First-principles data

amorphous SiO2 with a surface OH concentration of 4.1 per nm², reaction O-H* + O-Si(nPr)Cl2* → (O)2Si(nPr)Cl* + HCl (later ligand exchange; following O-H* + Si(nPr)Cl3 → O-Si(nPr)Cl2* + HCl; the grafted Si is bonded to one O of the surface), in-plane supercell area 1.45 nm² by RPBE//r2SCAN+rVV10 (remark: r2SCAN+rVV10 missed its lab check on barriers; a higher saddle may lie on the way; one patch of a glass that a learned potential made) → activation barrier 1.40 eV, reverse barrier (from the adsorbed products) 1.28 eV
GaEt3 adsorbed on bare NiAl(110), coverage 1.08 per nm², reacted: split into GaC4H10 (on Al and Ni) and C2H5 (on Al and Ni), 1 Ga-C bond opened by vdW-DF2 (remark: the same calculation in r2SCAN+rVV10 missed its lab check; other products may be lower) → reactive adsorption energy from the gas (negative if exothermic) -0.88 eV